First-principles data

We ran r²SCAN+rVV10 on the (11-20) facet of InBP2 (space group R3m) (d_slab = 7.3 Å) and found that its electron affinity is 4.41 eV.

When a sheet of HfSnS4 (space group C2/m) (1 layer) is calculated with DFT (PBEsol), the calculated smallest direct gap is 0.931 eV.

We ran rSCAN on the (010) facet of PtGe2 (platinum digermanide) (space group Pnnm) (d_slab = 9.4 Å) and found that its work function is 4.76 eV.

We ran DFT (r2SCAN) on a neutral Cu-on-Ni antisite in NiCuSi (space group F-43m) (24-atom cell) and found that its density of states within about 0.4 eV of the Fermi level is 0.418 states/eV per atom.

We ran DFT (PBE) on BaSrLiReO6 (space group F-43m) and found that its volume is 13.2 Å³/atom.

We ran SevenNet-l3i5 (machine-learned potential) on WTi3C4 (space group C2/m) and found that its volume is 10.3 Å³/atom.

We ran DFT-LDA on the (010) facet of SiO2 (silicon(IV) oxide) (space group Cc) (d_slab = 12.8 Å) and found that its ionization energy is 6.62 eV. When SiO2 (amorphous) is measured, the ionisation energy is 9.4 eV.

When VMnC (space group I-4m2) is calculated with PW91, the density of states within about 0.2 eV of the Fermi level is 0.828 states/eV per atom.